First-principles data

- Y3Co4B4N3(001) in #139, N termination above Y: r2SCAN isotropic surface stress f (tensile positive) 3.5 N/m
- Bi3SeS3(001) in #11, SeS termination above 2 Bi: r²SCAN+rVV10 isotropic surface stress f (tensile positive) 0.7 N/m
- C3H12NNaO8P2 in P-1, (001) surface, ending in H over O (out of HO), H (out of HO), HO and 2 H: r²SCAN+rVV10 isotropic surface stress f (tensile positive) 0.0 N/m
- Y2FeC4(110) in #72, Y termination above C: r2SCAN isotropic surface stress f (tensile positive) 2.0 N/m